Computed values

At the HSE06 with spin-orbit coupling where it matters, at 300 K level, Cd2BeTe3 (Cmc2_1, orthorhombic) (carriers: holes) shows a density-of-states mass of the holes in HSE06 of 0.44 mₑ.